First-principles data

| Formula | Symmetry | System | Method | Remark | Result |
|---|---|---|---|---|---|
| ScBiSb₂Se₆ | - | neutral vacant selenium site (site 6 of 6) in a sheet, 20-atom supercell | GGA-PBEsol | doubtful | IP 4.79 eV |
| Nb₄MoCN₄ | P3m1, trigonal | vanadium atom occupying a niobium lattice site (site 2 of 4), sublattice concentration 1/16 | r²SCAN | - | DOS within ~0.4 eV of E_F 0.170 states/eV per atom |
| KNa₂P | Pmmn, orthorhombic | - | GW (G₀W₀@r2SCAN) | - | computed minimum direct band gap 0.982 eV |
| Cs₂MnF₂Cl₄ (100) surface | I4/mmm, tetragonal | 13.8 Å thick film | HSE | - | largest on-site spin moment 2.835 μB |
| YCu₆Ge₂ | P4/mmm, tetragonal | neutral vacant copper site (14-fold site), 36-atom supercell | r2SCAN+rVV10 | - | DOS within ~0.4 eV of E_F 0.320 states/eV per atom |
| BaCu₂GaS₄ (100) surface | I-42m, tetragonal | 15.8 Å thick film | r²SCAN | doubtful: the cell's symmetry or starting geometry may have kept it from a lower structure | vacuum work function 5.36 eV |
| Ge₆C | R3m, rhombohedral | - | TM | - | DOS within ~0.4 eV of E_F 0.101 states/eV per atom |
| RhAgF6 | R-3 | Bi substituting for Ag, 1 in 4 | DFT-LDA | - | DOS within ~0.4 eV of E_F 0.680 states/eV per atom; spin polarization near the Fermi level -34.96 %; M_tot per cell 6.111 μB; largest on-site spin moment 0.840 μB |
| FeW₇B₄ | Amm2, orthorhombic | large pair separation | HSE | - | DOS within ~0.4 eV of E_F 0.376 states/eV per atom; spin polarization near the Fermi level 0.09 %; M_tot per cell 5.838 μB; largest on-site spin moment 3.074 μB |
| CaAg₂ | Imma, orthorhombic | zirconium atom occupying a calcium lattice site, sublattice concentration 1/8 | GGA-PBEsol | doubtful | substitution energy 1.58 eV |
| LuPtSn (10-10) surface | P-62m, hexagonal | 12.8 Å thick film | HISS | doubtful: it includes the strain energy of another functional's geometry | E_surf 1.51 J/m2 |
| MgCu₂SnSe₄ | Pmn2₁, orthorhombic | - | HSE | - | computed electronic gap between occupied and empty levels 1.124 eV |
| KAs (001) surface | P2₁2₁2₁, orthorhombic | 11.5 Å thick film | r²SCAN | - | electron affinity χ 0.82 eV |
| SrAl₂ (11-20) surface | P6/mmm, hexagonal | 11.6 Å thick film | GGA-PBEsol | - | vacuum work function 3.75 eV |
| SnGe₃ (010) surface | Imm2, orthorhombic | 13.7 Å slab, dangling bonds saturated with H | GGA-PBEsol | - | vacuum work function 4.29 eV |
| MgPd₇Sb₂As₂ | C2/m, monoclinic | lead atom occupying an arsenic lattice site, sublattice concentration 1/8 | r²SCAN | - | lattice parameter along the a axis 5.510 Å; b-axis length 5.510 Å; lattice constant c 15.46 Å; average bond length at the dopant site (5 nearest neighbors) 2.687 Å; relative change in volume per atom 1.066 % |
| Ba2Pt3PdZn4 | P-4m2 | neutral Zn-on-Pt antisite (4-fold site), 30-atom cell | r2SCAN+D3(BJ)-ATM | - | DOS within ~0.4 eV of E_F 0.343 states/eV per atom |
| ZrRuRhGa | F-43m | Ti substituting for Zr, 1 in 8 | r²SCAN | - | substitution energy -0.13 eV |
| Ti2Ir2Co2ZnAl | P-4m2 | - | optPBE-vdW | - | DOS within ~0.4 eV of E_F 0.449 states/eV per atom; spin polarization near the Fermi level 43.33 %; largest on-site spin moment 0.590 μB |
| HfB12 | Fm-3m | (001) surface, 3.7 Å film | HSE | - | computed energy gap 0.00 eV |
| Ir₂Co₂NiAl₅ (110) surface | P2/m, monoclinic | 10.6 Å thick film | r²SCAN | - | avg. NN distance r_NN 2.433 Å; slab thickness between the outermost nuclei 9.796 Å; minimum interatomic distance 2.308 Å |
| Nb₂Co₇ (001) surface | C2/m, monoclinic | 11.7 Å thick film | HSE03 | - | largest on-site spin moment 1.938 μB |
| K₃CuC₄N₄ | R3c, rhombohedral | neutral vacant nitrogen site (site 1 of 2), 24-atom supercell | HSE | - | average outward relaxation of the first-neighbor shell around the defect -0.174 Å; largest host-atom relaxation distance 0.178 Å |
| RbGeVCl₆ (11-20) surface | P312, trigonal | 13.0 Å thick film | DFT-LDA | - | net magnetization 0.22 Bohr magnetons per atom |